DFT results

1. ScTiNi$_{4}$Al$_{2}$ (space group P4/mmm, #123): r2SCAN+rVV10 volume 13 Å^3/atom
2. Ti$_{3}$Mn (space group Immm, #71): LDA volume 14 Å^3/atom
3. Ag$_{2}$InBSe$_{4}$ (space group I$\bar{4}$, #82): MACE-MPA-0 (machine-learned potential) volume 24 Å^3/atom
4. KLaSTe (space group R3m): vdW-DF3-opt2 volume 33 Å^3/atom
5. HfNi$_{2}$Si$_{2}$ (space group I4/mmm, #139): r2SCAN+rVV10 volume 13 Å^3/atom
6. AlSc$_{2}$In (space group Pmmm, #47): HSE06 volume 21 Å^3/atom
7. CaCu$_{5}$Si (space group P4/mmm, #123): r2SCAN volume 15 Å^3/atom
8. Y$_{3}$InN (space group Pm$\bar{3}$m, #221): PBEsol volume 22 Å^3/atom